DFT results

With PBEsol+DMFT, we obtain for Ni4Sn3Sb (space group Pmm2) a largest screened d-shell local moment in the paramagnetic phase of 0.052 μ_B, a largest unscreened (instantaneous) d-shell local moment of 0.970 μ_B and a mass enhancement factor of 1.222.